Formula; Symmetry; System; Functional; Remark; Result
amorphous 2:3:1 indium-gallium-zinc oxide; -; O atom (bonded to 1 In and 2 Ga at 1.81 to 2.20 Å), sample 4, generated by quenching, no defect introduced; r2SCAN; "such values missed their lab check; a learned potential made the glass"; "¹⁷O quadrupolar coupling constant C_Q 5.48 MHz; asymmetry η_Q of the quadrupole coupling tensor 0.34"
ferroelectric o-phase (Pca21) ZrO2 (001) layer between two grounded Ti-terminated TiN (111) contacts; -; 8 cation planes thick, rock-salt TiN strained to fit the film, abrupt single-domain model, polarization counted from cubic fluorite, with 1/2 O removed and 1/2 F added for each outermost cation at its top interface, polarized toward the top interface, planes counted from the interface that the polarization points away from; r²SCAN+rVV10; not checked against measurements; "layer-projected DOS at the Fermi energy, cation layer 1 0.24 per eV per cation; layer-projected DOS at the Fermi energy, cation layer 2 0.017 per eV per cation; layer-projected DOS at the Fermi energy, cation layer 3 0.0019 per eV per cation; layer-projected DOS at the Fermi energy, cation layer 4 0.00031 per eV per cation; layer-projected DOS at the Fermi energy, cation layer 5 0.00059 per eV per cation; layer-projected DOS at the Fermi energy, cation layer 6 0.0077 per eV per cation"
amorphous gallium zinc oxide with an atomic Ga:Zn ratio of 5:1; -; "Ga atom (bonded to 4 O; 2.90 Å from the defect) at an O vacancy (charge 0; the missing O was bonded to 3 Ga; nearest metals Ga at 1.5 Å, Ga at 1.5 Å, Ga at 2.4 Å, Ga at 2.9 Å and Ga at 3.3 Å)"; LAK on r²SCAN geometries; "such values missed their lab check; a learned potential made the glass"; ⁷¹Ga quadrupole coupling constant (C_Q) 28.3 MHz
rs-AlN with 8.33 cation% Zn and 8.33 cation% Ge; -; stress-free, Al40Zn4Ge4N48 SQS supercell, one configuration; HSE06 on r²SCAN+rVV10 geometries; not checked against measurements; "ΔE_v relative to wurtzite (anion alignment) 0.34 eV; E_CBM − E_CBM(wurtzite), aligned at the anions 0.11 eV"
NbP; I4_1md, #109; self-supporting film (orientation (100), thickness 0.67 nm), 4 atomic layers thick, top surface covered by an ordered hydrogen overlayer at 2.6 atoms nm⁻²; r2SCAN; -; "z(H) − z(highest film atom) 0.67 Å; smallest H adatom–Nb nearest-neighbour separation 2.03 Å"
MoC; P-6m2, #187; Fe impurity, element-rich limits at μ_i = μ_i(pure element) or where a vacancy formation energy reaches zero, other compounds neglected; r2SCAN; "this method missed its lab check; this route is in doubt"; "equilibrium activation energy for diffusion by the C vacancy mechanism, relative to its most stable site (Mo-rich limit) 6.24 eV; equilibrium E_a for C-vacancy-assisted diffusion from the ground-state site, C-rich 7.52 eV"
a-Co65W35; -; melt-quenched, parallel starting moments, frozen lattice; PBEsol + Kubo-Greenwood; "this method missed its lab check on glasses; not fully relaxed; a learned potential made the glass"; "residual resistivity of the parallel spin channel taken alone 240 micro-ohm cm; spin-channel residual resistivity, antiparallel to the starting moments 250 micro-ohm cm"
monoclinic ZrO2; P21/c; N on O's site next to Ta on Zr's site, in its lowest form at each charge; HSE06; "the supercell may bias an open shell's anisotropy; not checked against measurements"; "lowest principal value of the elastic dipole tensor for q = -1, E_F = E_VBM (positive = expansive) -4.5 eV; intermediate principal value of the force dipole tensor (elastic dipole, positive for dilation of the crystal) in the -1 charge state, E_F at the valence band top -2.6 eV; maximum eigenvalue of the elastic dipole tensor P_ij for q = -1 and E_F = E_VBM (positive = expansive) 2.8 eV"
transformation of Si(NH2)3(NHSiF3) plus H3PO4 into Si(NH2)4 plus SiF3(OP(O)(OH)2) under aqueous conditions; -; un-ionized molecules at 1 M in pure water, without explicit solvation; LC-ωPBE-D3(BJ)/SMD//B3LYP-D4; checked against only a few measurements; ΔG at 25 °C 9.0 kJ/mol
gas-phase ligand exchange between WO2Cl2 and SiF4 to form WO2ClF and SiClF3; -; -; ωB97M-V//ωB97X-D3(BJ); -; "Eckart tunnelling factor κ at 100 °C for the highest TS 1; Eckart tunnelling factor κ at 200 °C for the highest TS 1; Eckart tunnelling factor κ at 300 °C for the highest TS 1; Eckart tunnelling factor κ at 400 °C for the highest TS 1"
surface reaction cyclo[C(CHC)CH(O)CHCCH](a) → CHCCHCH(O)CCHC(a) on the Rh(100) facet; -; -; r²SCAN+rVV10//rev-vdW-DF2; the same calculation in rev-vdW-DF2 missed its lab check; activation barrier relative to the adsorbed reactant 0.87 eV
InGaZnO4; P2/m, #10; Zn-on-Ga antisite next to a Ga vacancy, ordered cations, spin moment of 4 μB in the +2 charge state and 3 μB in the +1 charge state; HISS; the same atoms are lower as another defect; "offset ΔQ of the potential energy curve minima for charge states +2 and +1 4.57 amu^½ Å; maximum displacement of any atom between the q = +2 and q = +1 geometries 0.30 Å"
P42/nmc tetragonal Hf0.5Zr0.5O2 containing 6.25% yttrium and 6.25% phosphorus on the metal sites; -; stress-free, Hf14Zr14Y2P2O64 SQS supercell, one configuration; LDA; "not checked against measurements; the tetragonal cell is distorted, and is tetragonal only on average"; ε_∞ (mean) 5.13
amorphous 5:1:6 indium-gallium-zinc oxide; -; O atom (bonded to 3 In and 1 Zn at 2.01 to 2.22 Å), sample 7, generated by quenching, no defect introduced; r2SCAN; "such values missed their lab check; a learned potential made the glass"; "¹⁷O quadrupolar coupling constant C_Q 1.64 MHz; asymmetry η_Q of the quadrupole coupling tensor 0.43"
cubic BN (F-43m) doped with S on 3.12% of the N sites (2.7×10²¹ cm⁻³); -; periodically doped with neutral impurities, r2SCAN cell parameters from before doping, excluding SOC; TASK on r²SCAN geometries; the same calculation in HSE06 missed its lab check; calculated change in the gap between the host-like VBM and CBM on doping -0.322 eV
amorphous indium zinc oxide with an atomic In:Zn ratio of 2:1; -; "O atom (bonded to 3 In and 1 Zn; 3.31 Å from the defect) at an O vacancy with one H 2.5 Å away (charge -1; as H on metal; the missing O was bonded to 4 In; the metals nearest to the vacant site are In at 1.6 Å, In at 1.9 Å, In at 2.4 Å, In at 2.6 Å and Zn at 3.6 Å)"; LAK on r²SCAN geometries; "such values missed their lab check; a learned potential made the glass; it may ionize in a larger cell; metals trap two of the electrons, and in HSE06 such forms are almost never as stable as charge +1"; ¹⁷O quadrupolar coupling constant C_Q 1.74 MHz